{"compound": "In₂BiSbTe₄", "space_group": "P2/m, monoclinic", "method": "PET-OMAD-S (machine-learned potential)", "GH [GPa]": 17.90, "E_VRH [GPa]": 46.56, "ν (Hill average)": 0.301, "longitudinal wave velocity of the polycrystalline aggregate [km s⁻¹]": 2.969, "aggregate shear-wave velocity VS [km s⁻¹]": 1.585, "elastic Debye temperature θD [K]": 167.4}
{"compound": "TiAuIn₂", "space_group": "P4/mmm, tetragonal", "system": "under uniaxial strain of -3.6% in the [001] direction", "method": "optB88-vdW", "lowest ω_opt(Γ) (< 0 if imaginary) [cm^-1]": 47.66}